Calculated properties

formula  space group  functional  γ_surf [J m⁻²]
(101̄0) hexagonal ordered Sc₁.₅Ga₀.₅N surface  P6₃/mmc  LDA  1.59